Simulation summary

[r²SCAN+U] Na2Ti8RuVO22 (P1, triclinic): shear modulus μ = 63 GPa, elastic modulus (E) = 158 GPa